Calculated properties

Calculations on MgBeAl2 (Cmcm) with r2SCAN meta-GGA yield a volume of 16 Å³/atom. Calculations on WS4 (Cm) with r²SCAN+rVV10 yield a volume of 21 Å³/atom. With r2SCAN meta-GGA, we obtain for cinnabar-type HgSe an energy of formation of -0.3 eV/atom. When HgSe (α, F-43m) is measured, the formation enthalpy is -57.011 kJ/mol, or -0.29544 eV/atom (298 K). With r2SCAN meta-GGA, we obtain for MnV3N4 (Pm-3m) (remark: the magnetic order is undecided) a largest atomic moment of 3.11 μB, a magnetisation of 0.00 T, a size of the spin polarisation at Fermi level of 0.0 % and a lead of parallel spins over the best other order of -94 meV per magnetic atom. With DFT (PBE), we obtain for PbPtF6 (R-3) an energy of formation of -1.8 eV/atom. Calculations on CaReO3 (Pnma) with r²SCAN with spin-orbit coupling yield a canting angle of 3.30 ° and a weak moment per magnetic atom of 0.133 μB. With PBEsol+DMFT at 600 K, paramagnetic, we obtain for MnVO3 (Im-3) (double counting: following, kelvin: 600) a paramagnet's largest lasting local moment along one axis by DMFT of 4.9 μB and a largest instantaneous local moment along one axis by DMFT of 4.92 μB. Calculations on Na3CuO2 (Ibam) (spin polarisation off) with DFT (PBE) yield a calculated least direct gap of 1.30 eV. Calculations on Tc(SeO3)2 (Pa-3) with r2SCAN meta-GGA yield an energy of formation of -1.1 eV/atom. Calculations on TaMnNi2 (I-4m2) (transition: Curie) with PBE force theorem, mean field yield a mean-field Curie temperature by the force theorem of 755 K. With r2SCAN meta-GGA, we obtain for ScZr3 (P6_3/mmc) a net moment of 0.0 μB/atom. With G0W0 with spin-orbit coupling, we obtain for AgNO2 (Imm2) a calculated band gap of 3.5 eV. Calculations on CsPb2AlO6 (C2/m) with a learned potential, on a structure that the potential relaxed and DFT didn't yield a volume by a learned potential, on a structure that it relaxed and DFT didn't of 18.39 Å³ per atom, a formation energy by a learned potential, on a structure that it relaxed and DFT didn't of -1.653 eV per atom and an energy above rivals by a learned potential, on a structure that it relaxed and DFT didn't of 77 meV per atom. With r2SCAN meta-GGA, we obtain for YHf4N5 (P6_3/mmc) a net moment of 0.0 μB/atom. With HSE06 hybrid DFT, we obtain for PbPtF4 (I4/mcm) a calculated least direct gap of 3.68 eV. With DFT (PBE), we obtain for Ta2RhB2 (P4/mbm) (spin polarisation off) a density of 13.51 g/cm³, a cohesive energy of 7.57 eV/atom and a states at Fermi level of 0.57 per eV per atom.